DFT results

amorphous In-Ga oxide (In:Ga = 3:1), O atom (bonded to 3 In and 1 Ga; 3.06 Å from the defect) at interstitial H (charge +1; as a hydroxyl; nearest metals Ga at 2.4 Å, In at 2.6 Å, In at 2.7 Å, In at 3.4 Å and In at 3.6 Å) by HSE06 on r2SCAN geometries (remark: such values missed their lab check; a learned potential made the glass) → electric quadrupole coupling constant C_Q of the O-17 nucleus 2.62 MHz
indium zinc oxide (amorphous, 1 In per 5 Zn), O atom (bonded to 1 In and 3 Zn at 2.00 to 2.26 Å), sample 6, generated by quenching, no defect introduced by HSE06 on r2SCAN geometries (remark: such values missed their lab check; a learned potential made the glass) → electric quadrupole coupling constant C_Q of the O-17 nucleus 4.27 MHz
indium zinc oxide (amorphous, 5 In per 1 Zn), O atom (bonded to 4 In; 3.34 Å from the defect) at interstitial H (charge -1; as a hydroxyl; nearest metals Zn at 2.5 Å, In at 2.7 Å, In at 2.9 Å, In at 2.9 Å and In at 3.1 Å) by r²SCAN (remark: such values missed their lab check; a learned potential made the glass; it may ionize in a larger cell; metals trap two of the electrons, and in HSE06 such forms are almost never as stable as charge +1; includes a lasting rearrangement of the glass) → electric quadrupole coupling constant C_Q of the O-17 nucleus 1.68 MHz, quadrupolar asymmetry 0.74
amorphous In-Ga oxide (In:Ga = 1:5), O atom (bonded to 3 Ga; 3.53 Å from the defect) at interstitial H (charge -1; as a hydroxyl; nearest metals Ga at 2.2 Å, Ga at 2.3 Å, Ga at 2.3 Å, Ga at 2.6 Å and Ga at 2.7 Å) by HSE06 on r2SCAN geometries (remark: such values missed their lab check; a learned potential made the glass; metals trap two of the electrons, and in HSE06 such forms are almost never as stable as charge +1; includes a lasting rearrangement of the glass) → electric quadrupole coupling constant C_Q of the O-17 nucleus 5.01 MHz
indium zinc oxide (amorphous, 2 In per 1 Zn), O atom (bonded to 3 In and 1 Zn at 2.06 to 2.18 Å), sample 5, generated by quenching, no defect introduced by HSE06 on r2SCAN geometries (remark: such values missed their lab check; a learned potential made the glass) → electric quadrupole coupling constant C_Q of the O-17 nucleus -3.02 MHz
amorphous In-Ga-Zn oxide (In:Ga:Zn = 1:4:1), O atom (bonded to 3 Ga; 3.00 Å from the defect) at an O vacancy (charge +2; the missing O was bonded to 2 In and 1 Ga; nearest metals In at 2.3 Å, Ga at 2.7 Å, In at 2.8 Å, Ga at 3.1 Å and Ga at 3.3 Å) by LAK on r2SCAN geometries (remark: such values missed their lab check; a learned potential made the glass) → electric quadrupole coupling constant C_Q of the O-17 nucleus 5.83 MHz
a-InGaZnO (In:Ga:Zn = 2:1:2), O atom (bonded to 1 In, 1 Ga and 1 Zn; 2.87 Å from the defect) at interstitial H (charge -1; as a hydroxyl; nearest metals Ga at 2.3 Å, Zn at 2.4 Å, In at 2.9 Å, Zn at 3.1 Å and In at 3.3 Å) by r²SCAN (remark: such values missed their lab check; a learned potential made the glass; the structure isn't a minimum in HSE06; metals trap two of the electrons, and in HSE06 such forms are almost never as stable as charge +1; includes a lasting rearrangement of the glass) → electric quadrupole coupling constant C_Q of the O-17 nucleus 4.84 MHz, quadrupolar asymmetry 0.41
amorphous In-Zn oxide (In:Zn = 1:3), O atom (bonded to 4 Zn; to 5 Zn without the defect; 2.19 Å from the defect) at an O vacancy (charge +2; the missing O was bonded to 4 Zn; nearest metals Zn at 1.9 Å, Zn at 2.1 Å, Zn at 2.4 Å, Zn at 2.9 Å and Zn at 2.9 Å) by r²SCAN (remark: such values missed their lab check; a learned potential made the glass) → electric quadrupole coupling constant C_Q of the O-17 nucleus 2.67 MHz, quadrupolar asymmetry 0.63
indium zinc oxide (amorphous, 1 In per 2 Zn), O atom (bonded to 2 In and 2 Zn; 3.61 Å from the defect) at an O vacancy holding two H (charge +2; as one H on metal and a hydroxyl; the missing O was bonded to 2 In and 2 Zn; nearest metals In at 2.1 Å, Zn at 2.1 Å, Zn at 2.4 Å, In at 2.8 Å and Zn at 3.0 Å) by LAK on r2SCAN geometries (remark: such values missed their lab check; a learned potential made the glass) → electric quadrupole coupling constant C_Q of the O-17 nucleus -2.13 MHz
gallium zinc oxide (amorphous, 1 Ga per 1 Zn), O atom (bonded to 2 Ga and 1 Zn; 2.75 Å from the defect) at an O vacancy with one H 2.2 Å away (charge -1; as H on metal; the missing O was bonded to 1 Ga and 3 Zn; the metals nearest to the vacant site are Zn at 1.5 Å, Zn at 1.9 Å, Zn at 2.1 Å, Ga at 2.3 Å and Ga at 3.4 Å) by HSE06 on r2SCAN geometries (remark: such values missed their lab check; a learned potential made the glass; the structure isn't a minimum in HSE06; metals trap two of the electrons) → electric quadrupole coupling constant C_Q of the O-17 nucleus 5.30 MHz
indium gallium oxide (amorphous, 1 In per 2 Ga), O atom (bonded to 1 In and 2 Ga; 3.98 Å from the defect) at interstitial H (charge +1; as a hydroxyl; nearest metals Ga at 2.6 Å, Ga at 2.6 Å, Ga at 2.7 Å, Ga at 3.1 Å and In at 3.3 Å) by LAK on r2SCAN geometries (remark: such values missed their lab check; a learned potential made the glass; includes a lasting rearrangement of the glass) → electric quadrupole coupling constant C_Q of the O-17 nucleus 3.04 MHz
non-crystalline InGaZnO<sub>4</sub> formed by cooling at 270 kelvin per picosecond, O atom (neighbours Zn at 1.91 Å (which has 4 O), In at 2.11 Å (5 O), In at 2.15 Å (3 O); 3.48 Å from the defect) at an O vacancy with one H 4.0 Å away (charge -1; as H on metal; the missing O was bonded to 2 In and 1 Ga; the metals nearest to the vacant site are Zn at 1.7 Å, In at 2.0 Å, In at 2.5 Å, Zn at 3.0 Å and Ga at 3.5 Å) by HSE06 on r2SCAN geometries (remark: such values missed their lab check; a learned potential made the glass; it may ionize in a larger cell; metals trap two of the electrons, and in HSE06 such forms are almost never as stable as charge +1) → electric quadrupole coupling constant C_Q of the O-17 nucleus 5.39 MHz, quadrupolar asymmetry 0.44
a-InGaZnO (In:Ga:Zn = 5:1:3), O atom (bonded to 2 In, 1 Ga and 1 Zn at 1.97 to 2.33 Å), sample 5, generated by quenching, no defect introduced by r²SCAN (remark: such values missed their lab check; a learned potential made the glass) → electric quadrupole coupling constant C_Q of the O-17 nucleus 2.28 MHz, quadrupolar asymmetry 0.22
a-InGaZnO (In:Ga:Zn = 3:2:1), O atom (bonded to 3 In; 2.60 Å from the defect) at interstitial H (charge +1; as a hydroxyl; nearest metals Zn at 2.3 Å, In at 2.4 Å, In at 2.6 Å, In at 2.7 Å and In at 3.5 Å) by r²SCAN (remark: such values missed their lab check; a learned potential made the glass) → electric quadrupole coupling constant C_Q of the O-17 nucleus 6.12 MHz, quadrupolar asymmetry 0.45
amorphous Ga-Zn oxide (Ga:Zn = 1:2), O atom (bonded to 1 Ga and 3 Zn; 3.89 Å from the defect) at interstitial H (charge +1; as a hydroxyl; nearest metals Zn at 2.5 Å, Zn at 2.5 Å, Zn at 2.5 Å, Zn at 2.8 Å and Zn at 2.8 Å) by r²SCAN (remark: such values missed their lab check; a learned potential made the glass) → electric quadrupole coupling constant C_Q of the O-17 nucleus 3.14 MHz, quadrupolar asymmetry 0.25
a-InGaZnO (In:Ga:Zn = 2:3:1), O atom (bonded to 2 Ga; 3.45 Å from the defect) at an O vacancy with one H 3.9 Å away (charge -1; as H on metal; the missing O was bonded to 1 In, 2 Ga and 1 Zn; the metals nearest to the vacant site are Zn at 1.5 Å, Ga at 1.8 Å, Ga at 2.1 Å, Zn at 2.6 Å and In at 3.6 Å) by HSE06 on r2SCAN geometries (remark: such values missed their lab check; a learned potential made the glass; metals trap two of the electrons, and in HSE06 such forms are almost never as stable as charge +1) → electric quadrupole coupling constant C_Q of the O-17 nucleus -5.33 MHz